rock-salt NaBr [Fm-3m] by revPBE → unit-cell edge length a 6.174 Å [experimental value: a = 5.977 Å (cubic)]